{"formula": "monoclinic hafnium oxide", "case": "substitutional W impurity at the Hf site, overall spin moment 2 μB when the defect charge is -2, 1 μB when it is -3, metastable arrangement when it is -3", "xc": "HSE06 hybrid DFT", "remark": "one charge is never the lowest (negative U); the same atoms are lower as another defect; one charge would lose its carrier to a band", "transition level above valence band (-2/-3) [eV]": 5.73, "transition level below conduction band (-2/-3) [eV]": -0.01}
{"formula": "AlN in the NaCl (B1) structure containing 25% scandium on the metal sites", "case": "zero external stress, random alloy modelled by one Al36Sc12N48 SQS", "xc": "DFT (PBEsol)", "remark": "the same calculation in r2SCAN+rVV10 missed its lab check", "energy relative to the wurtzite phase [meV per formula unit]": 19.8}